DFT results

PBEsol predicts that Lu2Mg2Pt3 in R-3m (at the lattice parameters of Mg2Sc2Pt3) has a density of states within about 0.2 eV of the Fermi energy of 0.441 states/eV per atom.
EAM (force field) predicts that Fe2Ni5Pd5 in Pmm2 (Pmm2 order with 67% unlike pairs) has a G_H of 49.63 GPa, a Hill-averaged Young's modulus of 134.7 GPa, an energy measured from that of the Pmmm ordering with an unlike-pair fraction of 67% of 0.229 meV atom⁻¹, a Hill-averaged Poisson ratio of 0.357, a polycrystalline P-wave velocity of 4.706 km s⁻¹ and a shear sound speed (polycrystalline) of 2.220 km s⁻¹.